Simulation summary

Al<sub>2</sub>TaTi (P2/m) / EAM (force field) / V/N: 18 Å^3/atom
AgAs<sub>3</sub>O<sub>6</sub> (P2/m) / DFT-HSE06 (remark: without LO-TO splitting) / highest optical phonon frequency at Γ: 652 cm^-1